Simulation summary

tetragonal (P42/nmc) HfO2 with La on 12.5% of the cation sites and compensating vacancies on 3.12% of the O sites, with the dopants filling adjacent cation planes in turn, normal to the polar phase's a axis, stress-free, Hf28La4O62 cell by r2SCAN+rVV10 (remark: the tetragonal cell is distorted, and is tetragonal only on average) => ⟨Z*⟩ of La 4.27 e, ⟨Z*⟩ of Hf 5.22 e, ⟨Z*⟩ of O -2.63 e